First-principles data

With DFT-r2SCAN, we obtain for MgNbO₆Ta (P2₁2₁2) (remark: without LO-TO splitting) a maximum zone-center phonon frequency (no LO-TO splitting) of 910 cm^-1.
Calculations on Ga₃N₄Sc (Cm) with DFT-r2SCAN (remark: without LO-TO splitting) yield a maximum zone-center phonon frequency (no LO-TO splitting) of 700 cm^-1.